Computed values

With PBEsol on r2SCAN geometries, we obtain for the recoil ejection of O from the surface of chlorinated monoclinic HfO2(-111), with 2.3 terminal Cl and 6.9 bridging Cl per nm² (kick 25° from the outward normal at a random open azimuth to the O atom, which has 3 O-Hf bonds to the surface and lies 2.20 Å below the highest atom, 1.31 nm² cell at 0 K) (remark: not checked against measurements) a neutral O removal energy at frozen geometry of 9.50 eV. Calculations on the recoil ejection of GeBr2 from the surface of p(2×2)-reconstructed Ge(100) slab (initially adsorbate-free, tilted dimers) with Br added at a surface density of 12.5 nm⁻² (entire GeBr₂ fragment knocked perpendicularly away from the surface, initially held by 2 Ge–Ge bonds with its Ge atom 1.57 Å lower than the highest atom, lateral cell area 1.28 nm², 0 K) with HSE06 on r2SCAN geometries (remark: the same calculation in r2SCAN missed its lab check on differences between elements' cohesive energies) yield a ΔE for removal of neutral GeBr₂ to infinity (all atoms frozen) of 2.01 eV. With DFT-r2SCAN, we obtain for the recoil ejection of AlF from the surface of fluorinated α-Al2O3(0001), with 15.3 bridging F per nm², then modified (O replaced by 2 F: 4.4 per nm²) (outward kick normal to the surface on all of AlF including shared ligands, 5 Al-F and 1 F-Al bonds to the surface, Al 1.17 Å below the highest atom, A = 1.37 nm², T = 0 K) (remark: not checked against measurements) a ΔE for removal of neutral AlF to infinity (all atoms frozen) of 15.30 eV. With RPBE on r2SCAN geometries, we obtain for the recoil ejection of SiCl2 from the surface of initially bare Si(100), with buckled dimers (p(2×2)), then modified (added Cl: 8.5 per nm²) (kick along the outward normal to the group SiCl2 as a whole, which has 2 Si-Si bonds to the surface and whose Si lies 3.57 Å below the highest atom, 1.18 nm² cell at 0 K) (remark: the same calculation in r2SCAN missed its lab check on differences between elements' cohesive energies) a ΔE for removal of neutral SiCl₂ to infinity (all atoms frozen) of 2.54 eV. Calculations on the recoil ejection of SO2 from the surface of MoS₂ monolayer with 5.7 added O atoms/nm² (kick along the outward surface normal applied to SO₂ as a unit, 2 S-O and 1 S-Mo surface bonds, S 1.18 Å beneath the topmost atom, 1.40 nm² supercell, T = 0 K) with HSE06 on r2SCAN geometries (remark: not checked against measurements) yield a ΔE for removal of neutral SO₂ to infinity (all atoms frozen) of 5.46 eV.